Computed values

crystal	symmetry	case	functional	specific surface energy [J m⁻²]
AcHO2	P21	(100) surface, 4.2 Å film	HSE06	0.46
TiWSi	Pnma	(100) surface, 10.0 Å film	r2SCAN	3.26